Calculated properties

| crystal | symmetry | system | method | remark | result |
|---|---|---|---|---|---|
| SrSc₂F₈ | C2/m, no. 12 | missing fluorine atom, site multiplicity 4, Wyckoff letter i, coordinates 0.39, 0, 0.22 | DD-RSH-CAM | - | transition level above valence band (+1/0) 9.94 eV; transition level below conduction band (+1/0) 2.00 eV; transition level above valence band (0/-1) 10.66 eV; transition level below conduction band (0/-1) 1.29 eV |
| CsAg₅Te₃ | P4₂/mnm, no. 136 | iodine-for-tellurium substitution, Wyckoff 4f, x = 0.4, y = 0.4, z = 0 | HSE | - | transition level above valence band (+1/0) 0.51 eV; transition level below conduction band (+1/0) 0.01 eV |
| SrCa₈As₆ | R-3, no. 148 | missing arsenic atom | r2SCAN+rVV10 with HSE06 band edges | further charges may be stable | transition level above valence band (+2/+1) 0.65 eV; transition level below conduction band (+2/+1) 1.39 eV |
| stannite Cu2HgGeS4 | I-42m | Mg on Cu's site | r2SCAN with HSE06 band edges | - | transition level above valence band (+1/0) 1.08 eV; transition level below conduction band (+1/0) 0.01 eV |